First-principles data

compound  symmetry  theory  formation enthalpy [eV/atom]
tetragonal YIrPtGe<sub>2</sub>  P4/nmm  DFT (r2SCAN)  -0.87